First-principles data

formula; symmetry; case; expt.; functional; remark; result
Na2MgCl2Br2; Cmmm; -; -; r2SCAN meta-GGA; -; volume 25.4 Å³/atom
Nb3AlC2N2; P3m1; neutral Nb vacancy (next to 4 C), 32-atom cell; -; OFR2; -; density of states within about 0.4 eV of the Fermi level 0.418 states/eV per atom
Hf2Co4Ga3(010) slab; C2/m; 4.3-Å-thick slab; -; HSE06 hybrid DFT; doubtful; work function 3.96 eV
hexagonal NdH3O3; -; -; -; DFT (PBEsol); -; "density of states within about 0.4 eV of the Fermi level 0.797 states/eV per atom; spin polarisation near the Fermi level 100 %; largest spin moment on one atom 2.927 μB"
AgCu4Zn8; C2/m; neutral hydrogen at an interstitial site (H_i), supercell size: 26 atoms, reference: pure elements; -; rMS-RPBEl; doubtful: it includes the strain energy of another functional's geometry; formation energy 1.04 eV
Sr2PdNi3As4; P-4m2; substitutional antimony impurity at the arsenic site (SbAs) (site 3 of 3), Sb doping level: 12.5%; -; r2SCAN meta-GGA; -; "lattice constant a 4.320 Å; lattice constant c 9.782 Å; mean distance from the doped site to its 5 nearest neighbours 2.640 Å; change in volume per atom 2.501 %"
W3B(010) slab; Cmcm; 9.2-Å-thick slab; -; DFT (PBEsol); -; surface energy 3.44 J/m2
GaB2P3; Imm2; (100) surface, 6.7 Å film; -; r2SCAN meta-GGA; -; ionization energy 5.67 eV
Pt3Cu2Al3; P4mm; neutral antisite platinum on the aluminum sublattice (PtAl) (next to 6 Al, 4 Cu and 2 Pt), simulation box of 32 atoms; -; r2SCAN meta-GGA; -; "mean outward shift of the defect site's first shell of neighbours -0.005 Å; largest shift of a host atom 0.211 Å"
Ca2CdSb2; Pnma; (010) surface, 6.9 Å film; -; HISS+SOC; -; electron affinity 3.64 eV
PtZn3; I4/mmm; -; -; HSE06 hybrid DFT; -; "density of states within about 0.2 eV of the Fermi level 0.187 states/eV per atom; mean Fermi velocity 11.61 10⁵ m/s"
Mo2GaB(11-20) slab; P63/mmc; 4.6-Å-thick slab; -; r2SCAN meta-GGA; -; surface energy 2.78 J/m2
MnCo2Ge; Fm-3m; Ir substituting for Mn, 12.5% Ir; -; DFT (PBEsol); -; "lattice constant a 5.676 Å; mean distance from the doped site to its 8 nearest neighbours 2.492 Å; change in volume per atom 1.214 %"
wurtzite gallium(III) phosphide; -; substitutional cobalt impurity at the gallium site (CoGa), 1 out of 18; -; DFT-LDA; doubtful: it includes the strain energy of another functional's geometry; substitution energy 1.70 eV
Heusler MnCo2Sn; -; substitutional gallium impurity at the tin site (GaSn), Ga doping level: 25%; -; DFT-LDA; -; "density of states within about 0.4 eV of the Fermi level 0.558 states/eV per atom; spin polarisation near the Fermi level 40.55 %; net spin moment of the cell 19.08 μB; largest spin moment on one atom 3.077 μB"
InNiBi(110) slab; F-43m; 4.5-Å-thick slab; -; DFT-LDA; -; surface energy 0.90 J/m2
Ti5Ga2N3; R-3m; Hf substituting for Ti (site 1 of 3), 6.67% Hf; -; r2SCAN meta-GGA; -; "lattice constant a 3.011 Å; lattice constant c 47.33 Å; mean distance from the doped site to its 6 nearest neighbours 2.184 Å; change in volume per atom 1.480 %"
Zn4SSe3; P-43m; substitutional arsenic impurity at the sulfur site (AsS), 1 out of 4; -; r2SCAN meta-GGA; -; substitution energy 2.46 eV
Cs2AuP; Cmcm; -; -; DFT-LDA; -; volume 31.7 Å³/atom
Sr2SiO4; Fddd; -; -; HISS; -; calculated smallest direct gap 6.817 eV
Fe2Pt2Pd5(010) slab; C2/m; 7.6-Å-thick slab; -; HSE06 hybrid DFT; doubtful: the cells may be in different spin or electronic states, so their differences needn't come from the stated change; work function 4.80 eV
Dy2CuGa; P4/mmm; -; -; MACE-MPA-0 (machine-learned potential); not the ground state; volume 21.9 Å³/atom
UMn4P2; P42/mnm; -; -; r2SCAN meta-GGA; -; density of states within about 0.4 eV of the Fermi level 1.343 states/eV per atom
InAl3AsP3; Pmm2; -; -; r2SCAN meta-GGA; -; bulk modulus 81 GPa
pyrite-type palladium pernitride; -; substitutional calcium impurity at the palladium site (CaPd), 1 out of 8; -; HSE06 hybrid DFT; doubtful: it includes the strain energy of another functional's geometry; substitution energy -2.76 eV
Ag2AlGaSTe3; P1; -; -; OFR2; -; calculated band gap 1.01 eV
Co4Ni3(100) slab; Immm; 4.9-Å-thick slab; -; DFT (PBEsol); -; "density of states within about 0.2 eV of the Fermi level 1.289 states/eV per atom; spin polarisation near the Fermi level -65.86 %; largest spin moment on one atom 1.894 μB"
Na3GaI4(100) slab; I4/mmm; 12.8-Å-thick slab; -; HSE06 hybrid DFT; -; ionization energy 5.38 eV
ferroelectric LN; -; substitutional tellurium impurity at the niobium site (TeNb), Te doping level: 12.5%; undoped LiNbO3 (trigonal, R3c): band gap 4.2 eV (single crystal); DD-RSH-CAM; doubtful: the run may have ended in a false, metastable or unconverged electronic or spin state; "calculated widest gap near the Fermi level 3.220 eV; calculated gap between filled and empty levels 0.000 eV; net spin moment of the cell 0.000 μB; largest spin moment on one atom 0.000 μB"
TaNbGe; Pnma; (001) surface, 8.4 Å film; -; HSE03; -; density of states within about 0.2 eV of the Fermi level 0.411 states/eV per atom
MnCoGe; P63/mmc; substitutional rhodium impurity at the cobalt site (RhCo), 1 out of 12; -; HSE06 hybrid DFT; -; "density of states within about 0.4 eV of the Fermi level 0.252 states/eV per atom; spin polarisation near the Fermi level -4.31 %; net spin moment of the cell 53.49 μB; largest spin moment on one atom 3.809 μB"
AgGaOS; P21/c; (001) surface, 11.6 Å film; -; DFT-LDA; -; ionization energy 6.32 eV